First-principles data

1. Si(100)-(2×1) passivated with one Cl per dimer atom (two per dimer), etch step (*Si)SiCl3 + HCl(g) → *SiH + SiCl4(g) (HCl breaking the last Si-Si back bond; once the site has reacted with 2 Cl2; Ge in place of one of the site's Si neighbours), periodic surface cell, 1.18 nm² in area: r2SCAN+rVV10 (remark: not checked against measurements; includes the strain of a crowded layer) adsorption energy before reaction (negative if bound) -0.22 eV
2. α-cristobalite SiO2(101) with 4.9 single silanols per nm², etch step (*O)2Si(OH)2 + H2O(g) → (*O)Si(OH)3 + *OH (H2O breaking the Si-O back bond; once the site has reacted with 1 H2O), 1.63 nm² cell: HSE06-D3(BJ)//r2SCAN+rVV10 (remark: not checked against measurements) adsorption energy before reaction (negative if bound) -0.73 eV, reaction energy (from the separated reactants to the product) -0.14 eV, reaction energy (from the separated reactants to the product, at the best site found) -0.29 eV
3. β-Si₃N₄(0001) with NH₂ and NH coverages of 6.0 and 6.0 nm⁻², etch step (*N)2(*NH)Si(OH) + H2O(g) → (*N)2Si(OH)2···*NH2 (H2O adding across the Si-N back bond (to *NH)), simulation box with 1.50 nm² in-plane area: HSE06-D3(BJ)//r2SCAN+rVV10 with a CCSD(T) cluster correction (remark: not checked against measurements) adsorption energy before reaction (negative if bound) -0.51 eV, reaction energy (from the separated reactants to the product) 1.08 eV